polar orthorhombic (Pca21) ZrO2, (001) film at -2% biaxial strain, uniform polarization reversal with oxygen crossing the cation planes, through Pbcm / r2SCAN+rVV10 / volume per cation site (at the transition state): 32.55 Å³ / theoretical band gap (at the transition state): 4.37 eV
yttrium- and silicon-doped Pca2_1 HfO2 with the two dopants on 6.25% and 3.12% of the cation sites respectively and 1.56% of the O sites vacant for charge compensation, stress-free, single Hf29Y2SiO63 special quasirandom structure, lowest-barrier path found without constraints for polarization reversal in 32 formula units / r2SCAN+rVV10 (remark: the saddle is unconfirmed) / volume per cation site (at the transition state): 33.66 Å³ / theoretical band gap (at the transition state): 4.85 eV
Hf0.5Zr0.5O2, tetragonal, S.G. P42/nmc, cation sites 6.25% La and 6.25% P, stress-free, Hf14Zr14La2P2O64 SQS supercell, one configuration / r2SCAN+rVV10 (remark: the tetragonal cell is distorted, and is tetragonal only on average) / volume per cation site: 34.07 Å³
(Y,Ti):ZrO2, tetragonal P42/nmc, 12.5% Y plus 6.25% Ti cation-site substitution with compensating vacancies on 3.12% of O sites, stress-free, Zr26Y4Ti2O62 SQS supercell, one configuration / r2SCAN+rVV10 / volume per cation site: 33.62 Å³